transition-state theory on optB88-vdW//r2SCAN+rVV10 predicts that the reaction O-H* + LaCp3 → O-La(C5H5)2* + CpH (LaCp3 = tris(cyclopentadienyl)lanthanum) on a-HfO2 (6.7 OH/nm²) (10 Pa gas pressure, 1.19 nm² cell) (remark: r2SCAN+rVV10 missed its lab check on sticking probabilities; one patch of a glass that a learned potential made) has an Arrhenius activation energy of the reaction from the adsorbed state at 250 °C of 0.24 eV, a log10 of the surface reaction rate constant relative to the adsorbed state, k in s⁻¹, T = 250 °C of 10.3, a log10 kr (reverse reaction, kr in s⁻¹) at 250 °C of 6.2 and a log10 γ (γ = reaction probability per collision) at 250 °C of 0.0.